* interstitial H in amorphous Ga-Zn oxide (Ga:Zn = 2:1), 168-atom sample no. 2: HSE06 (relaxed in HSE06) + transition-state theory with r2SCAN prefactors (remark: a learned potential made the glass; the activation energy is too high, to judge by measurements) lg(D / cm² s⁻¹) at 100 °C, Fermi level at E_C, with trapping at charge -1 -18.1, lg(D / cm² s⁻¹) at 200 °C, Fermi level at E_C, with trapping at charge -1 -14.5, lg(D / cm² s⁻¹) at 300 °C, Fermi level at E_C, with trapping at charge -1 -12.2, lg(D / cm² s⁻¹) at 400 °C, Fermi level at E_C, with trapping at charge -1 -10.6
* 4H-SiC (space group P63mc), interstitial Fe, 4H polytype, charge 0, spin 1, about C3v symmetry, nucleus: C with 1 Fe at 1.83 Å and 4 Si at 1.84 to 2.05 Å, 1.83 Å from the atom with the most spin: HSE06 ¹³C isotropic hyperfine parameter a_iso -3.56 MHz, dipolar ¹³C hyperfine coupling constant T (A∥ = a_iso + 2T) -4.16 MHz, Voronoi spin population of the atom 0.240 electrons, integrated s spin density inside the atomic PAW sphere 0.003 electrons, PAW-sphere p spin population of the atom 0.116 electrons
* monoclinic ZrO2 (space group P21/c), Cl on O's site, charge +2, spin 1/2, on the O site with 3 Zr at a mean 2.09 Å, about C1 symmetry, nucleus: Zr with 7 O at 2.06 to 2.30 Å and 1 Cl at 2.95 Å, 2.19 Å from the atom with the most spin: DD-PBE0 on HSE06 geometries (remark: this charge is never the stable one; the isotropic part lacks core polarization) anisotropic component (A∥ − A_iso)/2 of the ⁹¹Zr hyperfine tensor 0.33 MHz
* Cu (space group Fm-3m, cubic), Mo-S complex formed by replacing two Cu atoms with one Mo and one S, 108-site supercell, pair separation 4.53 Å, lattice-site separation 4.37 Å, 2 common host neighbors: r2SCAN d_min(S-Cu) 2.46 angstrom, S off-site displacement 0.14 angstrom
* Si(100)(2×1) with 0.5 ML OH and 0.5 ML H paired on each dimer, with OH confined to one side of the row, Br atom (in HBr; bonded to H; accepting an H bond from O) of reacted HBr (split into Br (with no bond to the surface) and H (on O)), adsorbed at a surface density of 0.85 × 10¹⁴ per cm²: r2SCAN on r2SCAN+rVV10 geometries (remark: other products may be lower) atoms-in-molecules (AIM) charge on Br in the ground state -0.63 e, Bader charge on core-ionised Br, counting the hole's positive charge 0.10 e, number of electrons gained by the adsorbate on core-hole formation from Bader analysis, which overestimates the charge transfer 0.23
* amorphous indium gallium zinc oxide with an atomic ratio of In:Ga:Zn = 1:3:6, O atom (of a hydroxyl; neighbours Ga at 1.85 Å (which has 5 O), Ga at 2.04 Å (5 O); H at 0.982 Å; 0.98 Å from the defect) at interstitial H (charge +1; as a hydroxyl; nearest metals Zn at 2.4 Å, Ga at 2.4 Å, Ga at 2.5 Å, Ga at 2.5 Å and Zn at 2.6 Å), smeared by 1 eV, energy axis anchored to the peak position measured for ZnO: r2SCAN with half a core hole (remark: not checked against measurements; a learned potential made the glass; includes a lasting rearrangement of the glass) maximum cross-section σ_max of the 1st of 2 O K-edge absorption peaks 0.73 Mb, σ_abs at O K-edge peak 2 of 2 1.80 Mb
* the gas-phase dissociative electron attachment e⁻ + RhOCl → RhCl + O⁻: B2GP-PLYP-D3(BJ)//ωB97X-D3(BJ) (remark: not checked against measurements) thermochemical threshold at 0 K 2.67 eV
* a-In-Zn-O (In:Zn = 1:3) containing an H_i defect, O–(1 In, 2 Zn) sites, mean value: r2SCAN (remark: a learned potential made the glass; not checked against measurements) energy offset from the mean O site, q = +1 -0.37 eV
* (3-dimethylaminopropyl)dimethylindium adsorbed on bare wurtzite ZnO(10-10), coverage 0.75 per nm², intact: r2SCAN+rVV10 (remark: partly dissociated, with a bond stretched by over 18%) shortest interfacial In-O bond, adsorbate In to substrate O 2.27 angstrom, shortest interfacial N-Zn bond, adsorbate N to substrate Zn 2.09 angstrom, largest Δd(In-N) on adsorption 2.507 angstrom, largest Δd(In-C) on adsorption 0.038 angstrom, largest Δd(C-N) on adsorption 0.014 angstrom
* exchange reaction MoO2F2(g) + Si2H6(g) → MoH(O)2F(g) + SiH3SiH2F(g): transition-state theory with Eckart tunneling on r2SCAN-D4//ωB97X-D3(BJ) (remark: not checked against measurements) common logarithm of the high-pressure limiting rate coefficient in cm³ molecule⁻¹ s⁻¹ at 100 °C -24.1, common logarithm of the high-pressure limiting rate coefficient in cm³ molecule⁻¹ s⁻¹ at 200 °C -22.0, common logarithm of the high-pressure limiting rate coefficient in cm³ molecule⁻¹ s⁻¹ at 300 °C -20.6, common logarithm of the high-pressure limiting rate coefficient in cm³ molecule⁻¹ s⁻¹ at 400 °C -19.6
* wurtzite GaN with Mg on 6.25% of the cation sites and W on 2.08% of the cation sites, stress-free, one quasi-random Ga44Mg3WN48 cell, single domain: r2SCAN+rVV10 (remark: not checked against measurements) piezoelectric modulus e33 0.86 C/m2, piezoelectric modulus e31 -0.45 C/m2, piezoelectric modulus e15 -0.29 C/m2, clamped-film piezoelectric coefficient e31,f -0.68 C/m2
* nitrogen incorporated in place of oxygen in an amorphous oxide of In, Ga and Zn in the atomic ratio 5:1:3, Fermi level at the conduction band edge, reference states ½N2 and ½O2, oxygen site with original nearest neighbors Ga (1.85 Å) and Zn (1.94, 1.95 Å): DD-PBE0 (remark: a learned potential made the glass; not checked against measurements, and a related check on crystals missed; one site in one model) formation energy in charge state +1 5.46 eV, formation energy in charge state -1 3.31 eV
* clean Ru(0001), reaction W(CO)5* → W(CO)4* + CO* (further dissociation; following W(CO)6 → W(CO)5* + CO*; the grafted W is bonded to four Ru of the surface), surface supercell of 1.01 nm²: transition-state theory on r2SCAN+rVV10 (remark: not checked against measurements; the saddle may be that of another motion) log10 k (s⁻¹) for barrier crossing starting from an intermediate, 100 °C 8.3, log10 k (s⁻¹) for barrier crossing starting from an intermediate, 200 °C 9.3, log10 k (s⁻¹) for barrier crossing starting from an intermediate, 300 °C 10.0, log10 k (s⁻¹) for barrier crossing starting from an intermediate, 400 °C 10.4
* wurtzite GaN (space group P63mc), As on N's site next to As on N's site, charge 0: r2SCAN (remark: such values missed their lab check, which had only other elements) initial-state Ga 2p core-level binding energy shift relative to the pristine crystal for an atom 1.5 Å from the defect center 0.17 eV, initial-state Ga 2p core-level binding energy shift relative to the pristine crystal for an atom 2.7 Å from the defect center 0.13 eV, initial-state E_B(defective) − E_B(pristine) for Ga 2p, averaged over 3 atoms 2.8 Å from the defect center 0.12 eV, initial-state E_B(defective) − E_B(pristine) for Ga 2p, averaged over 2 atoms 3.6 Å from the defect center 0.13 eV, initial-state E_B(defective) − E_B(pristine) for Ga 2p, averaged over 2 atoms 3.7 Å from the defect center 0.09 eV
* non-polar orthorhombic (Pbcn) HfO2 with Ce on 12.5% of the cation sites, with the dopants filling adjacent cation planes in turn, normal to the polar phase's a axis, relaxed lattice, Hf28Ce4O64 simulation cell: r2SCAN+rVV10 effective coordination number around Ce 5.7, mean interatomic distance from Ce to its bonded neighbors 2.219 angstrom, effective coordination number around Hf 5.8, mean interatomic distance from Hf to its bonded neighbors 2.086 angstrom, effective coordination number around O 2.9, mean interatomic distance from O to its bonded neighbors 2.098 angstrom
* polar orthorhombic (Pca21) ZrO2 with Ge on 3.12% of the cation sites, stress-free, one quasi-random Zr31GeO64 cell, single domain, axis 1 the long one and 3 along the polarization as counted from fluorite: LDA (remark: not checked against measurements) piezoelectric modulus e33 -1.83 C/m2, piezoelectric modulus e31 -1.43 C/m2, piezoelectric modulus e32 -1.82 C/m2, piezoelectric modulus e15 -0.21 C/m2, piezoelectric modulus e24 0.86 C/m2
* amorphous Al2O3 with 7.2 F/nm², reaction Al* + F* + HCOOH(g) → Al(HCOO)* + HF(g) at a top Al atom (originally bonded to 2 O and 2 F), cell area 1.11 nm²: ωB97M-V//r2SCAN+rVV10 (remark: not checked against measurements; one patch of a glass that a learned potential made; the surface is metastable, as it has a lower form) ΔE of ligand uptake -0.29 eV
* amorphous SiO2 slab bearing 4.1 OH per square nanometer of surface, cell's unreacted O-H bonds (1, held in place) around the step O-H* + SiMe3Cl → O-SiMe3* + HCl, simulation cell of 1.5 nm²: PBEsol Born charges (remark: not checked against measurements; one small patch, and a learned potential made the glass; the product may have lower forms; rough, from few k-points) total infrared stretching intensity after the reaction step, polarised perpendicular to the surface 5 km/mol
* an adlayer of atomic Hf on Hf/N-terminated HfN(100), 1.03 nm² cell: rev-vdW-DF2 (remark: not checked against measurements; the program warned about an electronic state) adsorbate formation energy averaged over the layer, 1.0 nm⁻², taking Hf(s) as the zero of energy for Hf 2.29 eV, adsorbate formation energy averaged over the layer, 9.7 nm⁻², taking Hf(s) as the zero of energy for Hf 0.05 eV, adsorbate formation energy averaged over the layer, 12.7 nm⁻², taking Hf(s) as the zero of energy for Hf 0.25 eV
* bare Mo(110), reaction AlEt3 → AlEt2* + Et* (AlEt3 = triethylaluminium) at a full inhibitor layer of aniline (bound by aniline → C6H6N* + ½ H2; 2.6 per nm²), less one molecule per cell,, 1.54 nm² cell: rev-vdW-DF2//r2SCAN+rVV10 (remark: not checked against measurements; an unconfirmed saddle) TS energy relative to separated reactants -1.46 eV, ΔE‡ (from the adsorbed state) 0.40 eV, ΔE_TS = E_TS(with inhibitor) − E_TS(without inhibitor), best site on each surface 0.69 eV
* a shorted capacitor of polar (Pca21) HfO2 (001) between B-ended ZrB2(0001) electrodes, 8 cation planes thick, AlB2-type ZrB2 strained to fit the film, abrupt single-domain model, polarization counted from cubic fluorite: r2SCAN+rVV10 (remark: not checked against measurements) out-of-plane electric field in the film (negative when opposite to the polarization) 4.2 MV/cm
* w-AlN, defect pair of a P-for-N substitution and a N vacancy defect (P(N)–Vac(N)), at the global minimum of its migration energy profile: DD-r2SCAN (remark: a rival form or path lies close; not checked against measurements) minimum eigenvalue of the elastic dipole tensor P(q = +1), electron chemical potential at the VBM (positive for a defect that expands the host) 16.3 eV, P_2 (principal elastic dipole components ordered P_1 ≤ P_2 ≤ P_3, positive = expansive), q = +1, E_F = E_VBM 16.8 eV, most positive principal value of the elastic dipole tensor for charge state +1, Fermi level pinned at the VBM (positive for an expansive defect) 22.8 eV
* amorphous indium gallium zinc oxide with an atomic ratio of In:Ga:Zn = 1:3:2, O atom (neighbours Ga at 1.82 Å (which has 4 O), Ga at 1.83 Å (4 O), Zn at 2.06 Å (4 O); 3.9 Å from the defect) at an O vacancy (charge 0; the missing O was bonded to 1 In, 1 Ga and 1 Zn; nearest metals Zn at 1.7 Å, In at 2.0 Å, Ga at 2.6 Å, Zn at 3.2 Å and Ga at 3.6 Å): LAK with a full core hole on r2SCAN geometries (remark: such values missed their lab check; a learned potential made the glass) change in oxygen K-edge X-ray absorption onset energy from that of the same atom without the defect -0.10 eV, E_centroid(with defect) − E_centroid(without defect) for the same atom's O K-edge absorption 0.13 eV
* reaction Ti(CH3)2Cp2* → Ti(cyclo[CCHCHCHCH])(CH3)2(Cp)* + H* on Al-terminated Al3Ti(110): harmonic transition-state theory on optB88-vdW//rev-vdW-DF2 (remark: the same calculation in rev-vdW-DF2 missed its lab check on barriers; it probably has a faster way to split) log10 of the rate constant of the forward reaction in s⁻¹ at 200 °C 1.1, log10 of the rate constant of the forward reaction in s⁻¹ at 300 °C 3.1, log10 of the rate constant of the forward reaction in s⁻¹ at 400 °C 4.5, base-10 logarithm of the per-site reverse rate constant in s⁻¹ at 300 °C and unit coverages 2.6, log10 of the reactive sticking probability at 300 °C -8.1